When a (100)-oriented surface of pentahydroborite (CaB2O(OH)6·2H2O) (top layer half a plane of H, then O, H, half a plane of H and H) is calculated with r2SCAN+rVV10, the change in distance of the outermost H atoms from the slab midplane on relaxation is -0.27 angstrom.

We ran r2SCAN on a (10-14)-oriented surface of LiNbF6 (space group R-3) (top layer half a plane of F, then half a plane of F and LiNbF2) and found that its change in distance of the outermost F atoms from the slab midplane on relaxation is 0.11 angstrom.

When a (10-1)-oriented surface of La8CoRuRh2 (space group P2/m) (top layer 2 La, then 2 La and CoRuRh2) is calculated with r2SCAN, the change in distance of the outermost La atoms from the slab midplane on relaxation is -0.17 angstrom.

When a (001)-oriented surface of Rb4P21I (space group Cmcm) (top layer half a plane of Rb, then 2 P) is calculated with r2SCAN+rVV10, the change in distance of the outermost Rb atoms from the slab midplane on relaxation is -0.42 angstrom.

We ran r2SCAN on the (001) surface of α-FeP4 (space group P21/c) (ending in half a plane of P over P, 2 P and Fe) and found that its change in distance of the outermost P atoms from the slab midplane on relaxation is -0.25 angstrom.

When a (20-1)-oriented surface of Sc2NiGeSi (space group C2/m) (top layer Sc, then Si) is calculated with r2SCAN, the change in distance of the outermost Sc atoms from the slab midplane on relaxation is -0.19 angstrom.

We ran r2SCAN+rVV10 on a (001)-oriented surface of C2H20CuLi2N6O22P6 (space group P-1) (top layer H (out of LiH), then HN (out of HNO), H (out of CH), N, C (out of CH), O (out of HNO), H, Li (out of LiH) and HN) and found that its change in distance of the outermost H atoms from the slab midplane on relaxation is -1.55 angstrom.

When the (011) surface of TiCo2B4 (space group Immm) (ending in half a plane of Ti over Co) is calculated with r2SCAN, the change in distance of the outermost Ti atoms from the slab midplane on relaxation is -0.12 angstrom.

We ran r2SCAN on a (111)-oriented surface of L21 Ni2NbGa (top layer half a plane of Ga, then Ni) and found that its change in distance of the outermost Ga atoms from the slab midplane on relaxation is -0.27 angstrom.

When a (100)-oriented surface of CsCl-type CoAl (top layer half a plane of Al, then Co) is calculated with r2SCAN, the change in distance of the outermost Al atoms from the slab midplane on relaxation is -0.11 angstrom.

When a (111)-oriented surface of C15 NdPt2 (top layer half a plane of Pt, then Nd) is calculated with r2SCAN, the change in distance of the outermost Pt atoms from the slab midplane on relaxation is -0.07 angstrom.

When the (100) surface of titanite-type CaGe2O5 (space group C2/c) (ending in O over O and CaGe2O) is calculated with r2SCAN, the change in distance of the outermost O atoms from the slab midplane on relaxation is -0.17 angstrom.